Simulation summary

With r2SCAN meta-GGA, we obtain for tetragonal ScZrAs2 [I4_1/amd] an electrical resistivity of a square nanowire 8 nm wide at 300 K (r2SCAN, with any SOC correction) of 32.5 μΩ·cm, a τ_Drude (300 K, r2SCAN, SOC-corrected where applicable) of 8.6 fs, a ρph(77 K) from Ziman's formula (r2SCAN, with any SOC correction) of 3.87 μΩ·cm, a Drude plasma energy at the r2SCAN level, with any correction for the spin-orbit interaction of 4.54 eV, a temperature coefficient of the phonon-limited resistivity at 300 K of 0.368 % per K and a resistivity anisotropy ρ_max/ρ_min (r2SCAN, with any spin-orbit correction) of 1.82.